Q: What does r²SCANh give for F5 Mo1 N1 O2 in P1, #1?
A: The V/N is 14.6 Å³/atom.

Q: What does r²SCAN+D3 give for O6 Sr2 Ta1 Zn1 in R-3, #148?
A: The V/N is 12.4 Å³/atom.